DFT results

formula	symmetry	theory	magnetic moment per atom [μB per atom]
Sn$_8$O$_8$(SO$_4$)$_7$(SeO$_4$)	#5	r2SCANh	0.00